1. boron nitride (No. 187), neutral native N interstitial (N_i), 36-atom supercell: rev-vdW-DF2 maximum host-atom displacement 0.758 Å
2. bismuth arsenide (No. 160), neutral interstitial B (B_i), 32-atom supercell: DFT-r2SCAN maximum host-atom displacement 1.042 Å
3. CuAu-ordered Ga2AsSb (P-4m2), neutral Li interstitial, under +2.4% of biaxial strain in the (001) plane, 32-atom cell: DFT-PBEsol maximum host-atom displacement 0.104 Å
4. rutile vanadium dioxide, neutral native O interstitial (O_i), 24-atom supercell: DFT-PBEsol maximum host-atom displacement 0.680 Å
5. trigonal tellurium, neutral interstitial H (H_i), 27-atom supercell: DFT-PBE maximum host-atom displacement 0.477 Å
6. LiPt6Zn (No. 123), neutral interstitial B (B_i), 32-atom supercell: DFT-PBEsol maximum host-atom displacement 0.248 Å
7. Y2Sc2AlN5 (No. 8), neutral N-site vacancy (VN) (next to 1 Al), 30-atom supercell: DFT-r2SCAN maximum host-atom displacement 0.108 Å
8. silica (No. 33), neutral interstitial H (H_i), 24-atom supercell: DFT-PBEsol maximum host-atom displacement 0.035 Å
9. Ag5O6I (R-3c), neutral H interstitial, 24-atom cell: DFT-PBEsol maximum host-atom displacement 0.366 Å
10. rock-salt barium sulfide (No. 225), neutral native Ba interstitial (Ba_i), 32-atom supercell: DFT-PBE maximum host-atom displacement 0.475 Å
11. CuPt (No. 123), neutral interstitial H (H_i), 24-atom supercell: DFT-PBE maximum host-atom displacement 0.139 Å
12. Na2NBr (No. 187), neutral interstitial He (He_i), 32-atom supercell: DFT-PBEsol maximum host-atom displacement 0.047 Å
13. Mg4GeSiO8 (No. 156), neutral native Si interstitial (Si_i), 28-atom supercell: DFT-PBEsol maximum host-atom displacement 0.471 Å
14. Ti2HfCN2 (No. 156), neutral native C interstitial (C_i), 24-atom supercell: DFT-PBE maximum host-atom displacement 0.674 Å
15. PtTl2 (I4/mcm), neutral Tl interstitial, 24-atom cell: DFT-r2SCAN maximum host-atom displacement 2.875 Å
16. HfSSe (P3m1), neutral H interstitial, 27-atom cell: PBE+D3(BJ) maximum host-atom displacement 0.123 Å